Calculated properties

1. bare m-HfO2(-111) surface, surface Hf atom (bonded to 6 O, and to Cl of the adsorbate; 1.0 Å below the adsorbate-free surface's top heavy atom; one of 2 alike) beside intact adsorbed MoO2Cl2, coverage 0.76 per nm²: PBEsol ΔSCF on r2SCAN+rVV10 geometries (remark: its lab check passed, but had no case like this; less sure for a transition metal in a compound) Hf 4f7/2 binding energy shift relative to the substrate peak 0.10 eV